Simulation summary

crystal	space group	theory	result
KMn(CO3)F	P-6c2, no. 188	HSE06	max abs(m) in Mn atomic spheres 4.22 μ_B
NiPdTeO6	P42nm, no. 102	HSE06	max abs(m) in Ni atomic spheres 1.68 μ_B